With r2SCAN, we obtain for tetragonal AgBa2Nb3O10 (I-4m2, no. 119) a total magnetic moment per atom of 0.00 μB per atom.
Calculations on trigonal Ge3Se5 (P-3m1, no. 164) with PBEsol yield a total magnetic moment per atom of 0.00 μB per atom.
With PBEsol, we obtain for trigonal CuLuSSe (P3m1, no. 156) a total magnetic moment per atom of 0.00 μB per atom.
With r2SCAN, we obtain for hexagonal Co7Ge4 (P63/mmc, no. 194) a total magnetic moment per atom of 0.56 μB per atom.